Compound  Symmetry  Functional  Result  experiment
delafossite cuprous ferrite  R3̄m  r2SCAN+U+rVV10  theoretical density 5.54 g/cm^3; energy above the lowest-energy combination of other phases 10 meV per atom  density = 5.41 g/cm³ (delafossite)
Ba₂Ir₃O₈ (barium iridium oxide)  C2/m  DFT-r2SCAN  theoretical density 8.27 g/cm^3; energy above the lowest-energy combination of other phases 42 meV per atom; cohesive energy 5.29 eV atom⁻¹  -
orthorhombic TiNiSi  -  DFT-r2SCAN  theoretical density 5.75 g/cm^3; energy above the lowest-energy combination of other phases -81 meV per atom; cohesive energy 5.54 eV atom⁻¹; density of states at the Fermi energy 0.12 per eV per atom  -
Mn12Ge4N3  P4/m  DFT-r2SCAN  theoretical density 6.55 g/cm^3; energy above the lowest-energy combination of other phases 7 meV per atom; cohesive energy 3.95 eV atom⁻¹; density of states at the Fermi energy 0.52 per eV per atom  -